Calculations on the reaction Ru(tmm)(CO)3 → Ru(tmm)(CO)2* + CO (Ru(tmm)(CO)3 = tricarbonyl(trimethylenemethane)ruthenium) on m-HfO2(-111) with surface chlorine in both bridging (6.9 nm⁻²) and terminal (2.3 nm⁻²) positions (1.31 nm² cell) with r²SCAN+rVV10 (remark: this method missed its lab check on barriers; includes the strain of a crowded layer) yield an activation barrier (from the adsorbed state) of 1.90 eV and a transition-state energy (relative to the separated reactants) of 1.39 eV.